DFT results

Task: estimate the HSE06 result for the Ti_Sn defect in rutile stannic oxide [P42/mnm] (charge +1, spin 1/2, about C2v symmetry, nucleus: Sn with 6 O at 2.06 to 2.09 Å, 3.73 Å from the atom with the most spin, mean of 2 alike) (remark: the isotropic part lacks core polarization).
Answer: isotropic ¹¹⁹Sn hyperfine coupling constant A_iso 15.6 MHz and axial component b of the tin-119 hyperfine tensor (A∥ = A_iso + 2b) -0.42 MHz

Q: What does DD-r2SCAN give for interstitial H in cubic Sc2O3 [Ia-3] (in its lowest form at each charge) (remark: not checked against measurements)?
A: The relaxation volume in charge state -1 with the Fermi level at the valence band maximum is 3.6 Å3, the charge-state -1 relaxation volume, Fermi level pinned to the conduction band edge is 2.3 Å3, the sensitivity of the defect formation energy to biaxial tensile strain in the (001) plane, charge state -1, electron chemical potential at the VBM is -48 meV/%, the strain sensitivity of the defect formation energy under [110] uniaxial tensile stress, signed minimum over orientations (q = -1, Fermi level at VBM) is -29 meV/% and the upper limit over orientations of the formation energy vs. tensile strain slope, uniaxial stress along [110], charge -1, Fermi energy at the valence band edge is -8 meV/%.

Q: What does PBE0-D3(BJ)//ωB97X-D3(BJ) give for electron-impact dissociative attachment of IrO2 gas forming IrO and O⁻ (remark: not checked against measurements; includes a large, rough spin-orbit shift; a ground state's spin is unsure)?
A: The 0 K thermochemical threshold energy is 3.91 eV.

Task: estimate the HSE06 (relaxed in HSE06) result for a single N-for-O substitution in amorphous-phase Ga2O3 (in place of an O atom that had three Ga nearest neighbors at 1.83, 1.90 and 1.93 Å) (remark: a learned potential made the glass; not checked against measurements, and a related check on crystals missed; one site in one model).
Answer: incorporation energy of ½N2 into the O vacancy (initial charge 0, final charge -1, Fermi energy at the CBM, negative if exothermic) -1.03 eV and incorporation energy of ½N2 into the O vacancy (initial charge +2, final charge -1, Fermi energy at the CBM, negative if exothermic) -3.18 eV

Task: estimate the one-shot HSE06 on r2SCAN+rVV10 orbitals and geometries result for a cubic MgO (210) slab model (rock salt, Fm-3m, 16 cation layers, no substrate) (2×1 surface unit cell, area 39 Å², HF adsorbed on both sides, 2 on each) (remark: not checked against measurements).
Answer: specific surface energy (mean of both faces, relative to the crystal and free HF at 0 K) -0.4 J/m2, energy relative to the bulk rock salt (Fm-3m) phase and free HF at 0 K -54.2 meV per cation and mean HF uptake energy per molecule, relative to the adsorbate-free film (negative if downhill) -2.560 eV

Q: What does HSE06-D3(BJ)//r2SCAN+rVV10 give for the reaction Ga(CH3)3(g) → Ga(CH3)2* + CH3* (dissociative adsorption; Ga(CH3)2 goes to the Ge atom and CH3 to the Si atom) at the two atoms of one dimer (bare Si and bare Ge) on H/Si(001)-(2×1), H-covered everywhere but the reaction site (cell cross-section 2.36 nm² parallel to the surface) (remark: not checked against measurements)?
A: The precursor-state adsorption energy before reaction (negative = bound) is -0.79 eV and the energy change on going from the separated reactants to the product is -2.88 eV.

Q: What does ωB97X-D3(BJ) give for gaseous InMe2(SiMe3) (name: dimethyl(trimethylsilyl)indium)?
A: The Hirshfeld charge on In is 0.47 e, the Hirshfeld charge per methyl ligand is -0.21 e and the Hirshfeld charge on the trimethylsilyl ligand is -0.05 e.

Task: estimate the r2SCAN+rVV10 result for wurtzite-type AlN with indium substituted on 25% of the cation sites (unstressed, disorder represented by a single Al36In12N48 quasirandom cell) (remark: the same calculation in HSE06 missed its lab check).
Answer: calculated band gap (counting any defect levels) 2.9 eV